DFT results

Task: estimate the r²SCAN result for BaMn3Se4 (space group P6522, no. 179).
Answer: volume 27.7 Å³/atom

Q: What does HSE06 give for CrRh3O6 (space group R3, no. 146) (remark: the magnetic order is undecided)?
A: The net magnetization is 0.30 μB/atom.

Task: estimate the r²SCAN result for the (112) surface of Mn2Co4GeAs (space group P4/mmm).
Answer: specific surface energy 1.85 J m-2

Q: What does r²SCAN give for Ni7Fe10O24 (space group C2/m, no. 12)?
A: The incompressibility is 185 GPa.

Q: What does r2SCAN+rVV10 give for CsSmSe2 (space group R-3m, no. 166)?
A: The formation energy per atom is -2.04 eV atom⁻¹.

Q: What does r2SCAN+U give for Mn2WO5 (space group P-1, no. 2)?
A: The maximum local moment m_max is 4.13 Bohr magnetons, the μ0M is 0.00 T and the lowest energy among non-FM spin configurations, referenced to FM is -30 meV per magnetic atom.

Q: What does r²SCAN give for In2Ge3N4 (space group C2/m)?
A: The theoretical density is 6.07 g/cm³, the energy above the convex hull of competing phases is 32 meV/atom, the cohesive energy Ec is 4.05 eV atom⁻¹ and the N(EF) is 0.10 per eV per atom.

Q: What does HSE06 fit to orders, Monte Carlo give for NiAs-type VTe (space group P63/mmc) (transition: Néel)?
A: The T_N (HSE06, fit to magnetic configurations) is 540 K.

Q: What does r²SCAN give for Gd2Zn2O5 (space group P2/m, no. 10) (remark: the magnetic order is undecided)?
A: The net magnetization is 0.52 μB/atom.

Q: What does r2SCAN+rVV10 give for Ru3As2 (space group P21/m, no. 11)?
A: The volume is 14.5 Å³/atom.

Q: What does r2SCAN+U give for SrFe8Sc4V2O24 (space group P-3m1, no. 164)?
A: The incompressibility is 162 GPa.

Task: estimate the HSE06 result for AuF4 (space group Fdd2, no. 43).
Answer: calculated band gap 1.98 eV